Calculated properties

Task: estimate the r²SCAN result for RhTi3S6 (R-3).
Answer: elastic constant (C11) 171 GPa, elastic constant (C12) 44.0 GPa, elastic constant (C13) 50.1 GPa, elastic constant (C33) 155 GPa, elastic constant (C44) 58.3 GPa and elastic constant (C14) -1.1 GPa

Task: estimate the r²SCAN result for Ba2 O8 P2 Pd1 (C2/m).
Answer: elastic constant (C44) 16.2 GPa, elastic constant (C55) 26.4 GPa, elastic constant (C66) 21.8 GPa, elastic constant (C15) 1.0 GPa, elastic constant (C25) 7.8 GPa and elastic constant (C35) -5.9 GPa

Q: What does r²SCAN give for Sc2Pt2In3Ge (scandium platinum indium germanide) (Cm)?
A: The elastic constant (C44) is 71.2 GPa, the elastic constant (C55) is 52.8 GPa, the elastic constant (C66) is 40.9 GPa, the elastic constant (C15) is -1.5 GPa, the elastic constant (C25) is 4.5 GPa and the elastic constant (C35) is 2.5 GPa.

Task: estimate the r²SCAN result for P1 Si1 Ta1 (P4/nmm).
Answer: elastic constant (C11) 335 GPa, elastic constant (C12) 103 GPa, elastic constant (C13) 89.2 GPa, elastic constant (C33) 438 GPa, elastic constant (C44) 86.8 GPa and elastic constant (C66) 160 GPa